Calculated properties

[r2SCAN+rVV10] CsSnTe2 (I4/mcm): min. optical phonon freq. (Γ point) = -59 cm-1, frequency of the highest optical mode at q = 0 neglecting LO–TO splitting = 161 cm-1
[r2SCAN] gamma-Pd2Zn11: min. optical phonon freq. (Γ point) = 34 cm-1, frequency of the highest optical mode at q = 0 neglecting LO–TO splitting = 233 cm-1
[r2SCAN+U] nickel tantalate (P4_2/mnm, No. 136): min. optical phonon freq. (Γ point) = 28 cm-1